{"formula": "Si(111) with 100% of its topmost atoms present as Si–H (one H each)", "case": "band of the antisymmetric Hf-N stretch of N bonded to two C and Hf (mixed with the rock of CH3 bonded to C; skeletal bend at N bonded to two C and Hf; one mode per cell) at the reacting site after the step Si-H* + Hf(NEtMe)4 → Si-Hf(NEtMe)3* + HNEtMe, cell covering 1.2 square nanometres", "xc": "GGA-PBEsol", "remark": "not checked against measurements; the product may have lower forms", "IR intensity per cell from the dynamic dipole normal to the surface [km/mol]": 0.0}